Calculated properties

Al (No. 225), [11-2] shear on (111) at fixed hydrostatic p = 8 GPa, other σ_ij relaxed, σ and ε taken with respect to the unsheared state at p
functional: r2SCAN
lowest phonon frequency at 10.5% shear strain (small-supercell wavevectors, translational modes excluded, negative if imaginary): 3.10 THz
lowest phonon frequency at 14% shear strain (small-supercell wavevectors, translational modes excluded, negative if imaginary): 1.71 THz

amorphous InGaZnO4 of low density (5.24 g/cm³), In atom (with a share of the trapped electrons; neighbours O at 2.16, 2.18 and 2.19 Å; nearest metal Ga at 3.07 Å; 2.86 Å from the defect) at interstitial H (charge -1; as a hydroxyl; nearest metals Zn at 2.4 Å, In at 2.7 Å, Zn at 2.8 Å, In at 2.9 Å and In at 2.9 Å)
functional: r2SCAN ΔSCF
remark: not checked against measurements; a learned potential made the glass; it may ionize in a larger cell; metals trap two of the electrons, and in HSE06 such forms are almost never as stable as charge +1; without the cell's charged background, about 0.2 eV higher per unit of positive charge
In 3d BE shift vs. mean In BE of the defect-free film: -1.24 eV

C (No. 227), substitutional iron
functional: r2SCAN
QTAIM charge of the Fe atom with the defect in the +1 charge state: 0.91 e
QTAIM charge of the Fe atom with the defect in the 0 charge state: 0.80 e
QTAIM charge of the Fe atom with the defect in the -1 charge state: 0.76 e

amorphous 3:1:2 indium-gallium-zinc oxide, O atom (bonded to 2 In and 2 Zn; 3.21 Å from the defect) at interstitial H (charge +1; as a hydroxyl; nearest metals Zn at 2.5 Å, In at 2.7 Å, Ga at 2.8 Å, Ga at 3.0 Å and In at 3.1 Å)
functional: HSE06 on r2SCAN geometries
remark: such values missed their lab check; a learned potential made the glass; the structure isn't a minimum in HSE06
nuclear quadrupole coupling constant C_Q of ¹⁷O: 3.81 MHz

Si-N bond breaking by HF + H3O⁺ (aqueous, SiO_xN_y cluster model Si(OSiH3)2(NH2)-NHSiH3), 1 M pre-complexed etchant, +3 explicit H2O, associative route
functional: ωB97M-V/C-PCM//B3LYP-D4
remark: this method missed its lab check; probably overstates the barrier, as another protonated group would leave first; another path, with a much lower barrier, may be taken instead; ωB97M-V's Si-N barriers are far below those from measured etch rates
overall free-energy barrier ΔG‡ (25 °C, largest climb from the reactants or any earlier minimum): 33.3 kJ/mol
log10(k_Eyring/s⁻¹) per bond at 25 °C with 1 mol/L pre-associated etchant: 7.0

hydroxyl-terminated anatase TiO2(001) (4.7 μ1-OH nm⁻²) after HF adsorption at 4.7 nm⁻², removal of one surface atom as H2O(g), surface unit cell of 1.28 nm²
functional: rev-vdW-DF2//r2SCAN+rVV10
remark: not checked against measurements; a rebuilt layer, which a real surface needn't reach; an upper bound
energy of removal at the most favourable site found, using surface ligands where any are needed: 0.89 eV

the aqueous oxidation of the Ge-H bond of GeH(SiH3)(OH)-H (a cluster model of SiGe) by peracetic acid, 3 further explicit waters, etchant at 1 mol/L, one-step oxidation
functional: ωB97M-V/C-PCM//B3LYP-D4
remark: this method missed its lab check; the change with temperature is unreliable; B3LYP-D4 and ωB97M-V disagree, so the saddle may be misplaced; probably too high, as this functional overestimates saddles with a long O-O bond; ωB97M-V's barriers for Ge and SiGe are far above those from measured etch rates
per-bond log10 TST rate (rate in s⁻¹) for 1 M etchant at T = 80 °C: -7.5

gas-phase dissociative electron attachment e⁻ + GaH(OMe)2 → GaH(OMe) + OCH3⁻
functional: B2GP-PLYP-D3(BJ)//ωB97X-D3(BJ)
remark: not checked against measurements
0 K thermochemical limit for the reaction: 2.42 eV

amorphous 3:2:1 indium-gallium-zinc oxide, In atom (bonded to 4 O; to 5 O without the defect; 2.71 Å from the defect) at an O vacancy holding one H (charge +1; as H on metal; the missing O was bonded to 2 In, 1 Ga and 1 Zn; nearest metals Ga at 1.9 Å, Zn at 2.5 Å, In at 2.7 Å, In at 3.1 Å and In at 3.6 Å)
functional: HSE06 on r2SCAN geometries
remark: such values missed their lab check, which had only other elements; a learned potential made the glass
¹¹⁵In NMR quadrupolar coupling parameter C_Q: -412 MHz

W (110), bare, dichlorobis(cyclopentadienyl)hafnium adsorbed on a full inhibitor layer of (dimethylamino)trimethylsilane (bound by SiMe3(NMe2) → SiC5H14N* + ½ H2; 2.0 per nm²), less one molecule per cell,, 1.48 nm² surface unit cell
functional: transition-state theory on optB88-vdW//r2SCAN+rVV10
remark: not checked against measurements; with estimated vibrations
Arrhenius activation energy of molecular desorption at 250 °C: 1.74 eV
log10 of the rate constant for non-dissociative desorption in s⁻¹ at 150 °C: -2.0
log10 of the rate constant for non-dissociative desorption in s⁻¹ at 250 °C: 2.0
log10 of the rate constant for non-dissociative desorption in s⁻¹ at 350 °C: 4.7

uncovered monoclinic HfO2 (-111), reaction Hf(OiPr)2* + iPrOH(g) → Hf(OiPr)3* + H* (on O) at a top Hf atom (originally bonded to 6 O), surface unit cell of 1.31 nm²
functional: rev-vdW-DF2//r2SCAN+rVV10
remark: not checked against measurements; a state may be metastable; crowded by its periodic images
ligand uptake energy (negative = exothermic): -0.40 eV

the gas-phase silylation Ru(MeCp)2 + SiH4 → Ru(MeCp)(SiH3) + MeCpH, MeCpH: 1-methylcyclopentadiene
functional: ωB97M-V//ωB97X-D3(BJ)
remark: not checked against measurements
298 K enthalpy of the transition structure for elementary step 1 of 2 on the singlet PES relative to infinitely separated reactants: 148.8 kJ/mol

oxygen vacancy in amorphous In–Zn–O (In:Zn = 5:1), 174-atom model no. 4
functional: r2SCAN
remark: a learned potential made the glass; not checked against measurements
all-O-site mean energy relative to the global minimum found, q = +2, each site only locally optimized: 1.35 eV
energy standard deviation over every O site, q = +2, local relaxation only: 0.58 eV

RuAl (No. 221), diffusion of interstitial oxygen, exposed to H2O and H2 at 1 bar each, extrapolated from infinite dilution, ignoring compound formation
functional: r2SCAN+rVV10 + harmonic transition-state theory on rescaled r2SCAN geometries and vibrations
remark: not checked against measurements
log₁₀ of the permeability Φ (atoms m⁻¹ s⁻¹) at 100 °C: -19.9
log₁₀ of the permeability Φ (atoms m⁻¹ s⁻¹) at 400 °C: -1.8
log₁₀ of the permeability Φ (atoms m⁻¹ s⁻¹) at 800 °C: 6.7

Cp adsorbed on Ni/Si-terminated NiSi(111) precovered with 13.0 Si per nm², 1.16 nm² surface supercell
functional: optB88-vdW//rev-vdW-DF2
remark: the same calculation in rev-vdW-DF2 missed its lab check on clean surfaces
ΔE_form (ref. CH4(g) and H2(g)): 5.13 eV
change in E_ads with respect to the pristine surface (positive = less strongly bound): 0.81 eV

rutile TiO2, (001) film strained 25% of the way to the lattice of WO2, space group I-4, the ideal rutile cell's axes a ≤ b
functional: r2SCAN+rVV10
remark: not checked against measurements; its symmetry isn't settled
unit-cell edge length a: 4.660 angstrom
b lattice parameter: 4.660 angstrom
cell parameter along the c axis: 2.925 angstrom
cell volume per formula unit: 31.76 Å^3

Si(111) with a single hydrogen atom chemisorbed on each first-layer silicon atom, etch step (*Si)3Si• + SF6(g) → (*Si)3SiF + SF5(g) (the dangling bond taking F from SF6), 1.15 nm² supercell
functional: r2SCAN+rVV10
outward dipole moment of the cell at the TS relative to the unreacted surface: -0.21 e Å
Hirshfeld charge on the reacting Si atom at the transition state: 0.07 e
Hirshfeld charge on the reacting S atom at the transition state: 0.61 e
Hirshfeld charge on the reacting F atom at the transition state: -0.14 e
dipole moment change Δμ_z per cell (z pointing out of the surface, after minus before the step, any volatile product removed): -0.12 e Å

ordered Hf0.5Zr0.5O2 (No. 7), missing oxygen atom complexed with nitrogen substituting for oxygen, polar orthorhombic phase, Hf and Zr in alternate (001) planes, charge +3, at a 3-fold site of O, C1 symmetry, local vibrational mode: the only one, mainly a stretch of O-N
functional: PBEsol at r2SCAN's lattice
remark: its lab check passed, but had no case like this; may lie within the host's longitudinal optical band
mode frequency (harmonic): 841 cm⁻¹

a-SiO2 slab with 4.1 surface OH per nm², reaction O-[C5H15N2Si]* + MoO2Cl2 → O-MoOCl2(O[C5H15N2Si])* at a full inhibitor layer of tris(dimethylamino)(methyl)silane (bound by SiMe(NMe2)3 + H* → SiC5H15N2* + C2H7N; 1.4 per nm²), 1.45 nm² surface unit cell
functional: HSE06-D3(BJ)//r2SCAN+rVV10
remark: not checked against measurements; a higher saddle may lie on the way; an unconfirmed saddle; one patch of a glass that a learned potential made; other bonds change too; the slab has a lower form
transition-state energy relative to the separated reactants: -0.05 eV
transition-state energy relative to the adsorbed state: 0.66 eV

amorphous 2:2:1 indium-gallium-zinc oxide, O atom (bonded to 1 In, 1 Ga and 2 Zn; to 1 Ga and 2 Zn without the defect; 3.34 Å from the defect) at interstitial H (charge -1; as a hydroxyl; nearest metals Zn at 2.2 Å, In at 2.5 Å, In at 2.6 Å, Ga at 2.7 Å and Zn at 2.7 Å)
functional: HSE06 on r2SCAN geometries
remark: such values missed their lab check; a learned potential made the glass; metals trap two of the electrons, and in HSE06 such forms are almost never as stable as charge +1; includes a lasting rearrangement of the glass
nuclear quadrupole coupling constant C_Q of ¹⁷O: 3.70 MHz

amorphous In-Ga oxide (In:Ga = 1:1), O atom (bonded to 1 In and 2 Ga at 1.81 to 2.12 Å) (the higher in coupling of 2 such), defect-free, quenched sample 4
functional: r2SCAN with semicore states
remark: such values missed their lab check; a learned potential made the glass
nuclear quadrupole coupling constant C_Q of ¹⁷O: 6.49 MHz

displacement of one H2O from [Co(HO2)(H2O)5]²⁺(aq) by HO2⁻(aq) to form [Co(H2O2)(O2)(H2O)4]⁺(aq), ligand, in any protonation state: peroxide
functional: r2SCAN-D4/SMD//B3LYP-D4 with 12 explicit outer waters
remark: the same calculation in ωB97M-V/SMD missed its lab check; the method's mean absolute error on like measurements is 1.9 log units; a ligand is largely a radical, so the oxidation state is only formal
log10 of the stability constant at 25 °C: 10.5

Ta2C (P-3m1), Ru on Ta's site, rich limits set by the pure elements or spontaneous vacancies, ignoring other compounds
functional: r2SCAN
remark: not checked against measurements
dissolution energy of Ru from bulk Ru (Ta-rich): 1.86 eV
dissolution energy of Ru from bulk Ru (C-rich): 0.76 eV

As + Au system (two neutral atoms in free space), lowest state found, E(AB) − E(A) − E(B)
functional: scalar-relativistic MP2
remark: not checked against measurements
pair interaction energy at an interatomic distance of 1.1 Å: 133.2 eV
pair interaction energy at an interatomic distance of 1.2 Å: 82.56 eV
pair interaction energy at an interatomic distance of 1.3 Å: 51.01 eV
pair interaction energy at an interatomic distance of 1.4 Å: 31.13 eV
pair interaction energy at an interatomic distance of 1.5 Å: 18.48 eV
pair interaction energy at an interatomic distance of 1.6 Å: 10.39 eV